r²SCAN molecular dynamics gives a recoiling N atom in GaN [P63mc] (wurtzite structure, bonded to 4 Ga, 192-atom cell at 0 K, kicked along [0.19 0.81 -1 0.17], 14° from pointing at a bonded neighbour, on a line that passes 0.5 Å from the Ga atom 1.9 Å ahead) (remark: not checked against measurements; from the kinematics of one head-on collision with a free atom) a kinematic threshold energy Eth of incident Xe ions for any lasting lattice damage of 56.5 eV and an E_min of electrons to transfer Ed (any surviving defect) of 113 keV.